First-principles data

When an O atom (bonded to 1 Ga and 2 Zn; 3.23 Å from the defect) at interstitial H (charge -1; as a hydroxyl; nearest metals Zn at 2.3 Å, Ga at 2.3 Å, Ga at 2.5 Å, Ga at 2.6 Å and Zn at 2.9 Å) in InGaZnO$_{4}$ in the amorphous state is calculated with DFT-r2SCAN (remark: such values missed their lab check; a learned potential made the glass; it may ionize in a larger cell; metals trap two of the electrons, and in HSE06 such forms are almost never as stable as charge +1), the ¹⁷O quadrupolar coupling constant C_Q is 4.41 MHz and the asymmetry parameter η of the electric field gradient tensor is 0.45.